formula, space group, case, theory, remark, "E_em for electron capture at q = +2 (vertical, if radiative) [eV]", vertical photoionization energy for electron emission from charge state +1 [eV]
monoclinic HfO2, P21/c, "interstitial Au, net spin 1 μB at charge +2 and 0 μB at charge +1", DD-r2SCAN, one charge is never the lowest (negative U); such values missed their lab check, 2.21, 5.84